Mg2Y3In (P4/mmm), (110) surface, 8.0 Å film by hybrid DFT (HSE06) -> WF 3.74 eV
TiLi2N2(11-20) surface (P-3m1), 9.1 Å thick film by HSE12s -> calculated lowest direct bandgap 2.719 eV
Ga3Zn4Ca2Si (P-4m2), neutral vacant calcium site (VCa), 30-atom cell, chemical potentials of the pure elements by DFT (r2SCAN) -> formation energy 3.30 eV
In3AuPd4 (P4/mmm), neutral indium-on-palladium antisite defect (InPd) (site 2 of 2), 32-atom cell, chemical potentials of the pure elements by hybrid DFT (HSE06) (remark: doubtful: it includes the strain energy of another functional's geometry) -> formation energy 1.48 eV
Ni4TaZrSi4 (Cmmm) by DFT (r2SCAN) -> mean interatomic distance between zirconium and its 16 nearest neighbouring atoms 2.945 Å
MgAgAs-type NiErSb(110) surface, 4.4 Å thick film by DFT-PBEsol -> density of states N(E) averaged over approximately EF ± 0.2 eV 2.882 states/eV per atom, DOS spin polarization near EF -80.86 %, highest spin moment of any atom 2.471 μ_B
PdV, (001)-oriented film, ≈12 Å thick, Pd → Ni substitution at the outermost Pd sites by hybrid DFT (HSE06) -> WF 5.09 eV
VMo3S2Se6 (Pm) by r2SCAN+D3(BJ) -> lattice constant a 5.669 Å, lattice constant b 3.269 Å, unit-cell edge length c 12.68 Å, density ρ 6.194 g/cm^3, avg. NN distance rNN 2.463 Å, angle between the a and c axes of the conventional cell 90.03 °
CoSnMgF6(11-20) surface (P312), 8.0 Å thick film by r2SCAN+rVV10 -> net magnetization 0.33 μB per atom
GaTi3C (Pm-3m), neutral vacant carbon site (VC), 40-atom cell, chemical potentials of the pure elements by hybrid DFT (HSE06) (remark: doubtful: it includes the strain energy of another functional's geometry) -> formation energy 2.44 eV
InMgLi2(110) surface (Fm-3m), 9.4 Å thick film by rMS-RPBEl (remark: doubtful: it includes the strain energy of another functional's geometry) -> surface energy γ 0.64 J/m^2
Y8Ca (I4/mmm) by r2SCAN+SOC (remark: doubtful: it includes the strain energy of another functional's geometry) -> ΔHf 0.08 eV/atom
Ru5Nb2Ti3(110) surface (P2/m), 8.4 Å thick film by hybrid DFT (HSE06) -> calculated band gap 0.00 eV
Ni7Mo (P-6m2), neutral vacant nickel site (VNi) (site 3 of 3), 24-site supercell, μ_Mo at the Mo-rich limit by mBEEF (remark: doubtful: it includes the strain energy of another functional's geometry) -> formation energy 1.74 eV
MnRh2In (P4/mmm), Sn substituting for In, under -1% of biaxial strain in the (001) plane, 1 in 8 by BEEF-vdW -> density of states N(E) averaged over approximately EF ± 0.4 eV 0.560 states/eV per atom, DOS spin polarization near EF 60.57 %, net spin magnetisation per cell 35.46 μ_B, highest spin moment of any atom 3.658 μ_B
GaIrRuCr(110) surface (F-43m), 4.2 Å thick film by DFT (LDA) (remark: not the ground state) -> highest spin moment of any atom 0.001 μ_B
ReLi2O3 (R-3c) by DFT (r2SCAN) -> density of states N(E) averaged over approximately EF ± 0.4 eV 0.116 states/eV per atom, DOS spin polarization near EF 14.25 %, highest spin moment of any atom 1.789 μ_B
TiSe2 (titanium(IV) selenide) (P6_3/mmc), two-dimensional structure, 2 layers thick by r2SCAN+D3(BJ) -> density of states N(E) averaged over approximately EF ± 0.2 eV 0.370 states/eV per atom
Al2CO (aluminium monoxycarbide) (I-42d) by GAM -> bulk elastic modulus 144 GPa
ZrTa3Nb4 (P4/mmm) by DFT (r2SCAN) -> density of states N(E) averaged over approximately EF ± 0.4 eV 1.435 states/eV per atom
CsHgBrI2 (P21/m), (010) surface, 16.8 Å film by SCAN -> valence band maximum below the vacuum level 6.26 eV
Ni4Ti (I4/m) by DFT (r2SCAN) -> C33 266.4 GPa, C44 111.6 GPa, Poisson's ratio νH in the Hill approximation 0.344, isotropic aggregate VP 6.086 km s⁻¹, isotropic aggregate VS 2.965 km s⁻¹, elastic-constant Debye temperature TD 442.1 K
InGa2N2As (Imm2) by r2SCAN+SOC (remark: doubtful: it includes the strain energy of another functional's geometry) -> ΔHf -0.18 eV/atom
SnNi7 (P-6m2), neutral vacant nickel site (VNi) (site 3 of 3), 24-atom supercell by DFT (r2SCAN) -> average outward displacement of the defect's nearest neighbors -0.009 Å, maximum atomic displacement in the host lattice 0.174 Å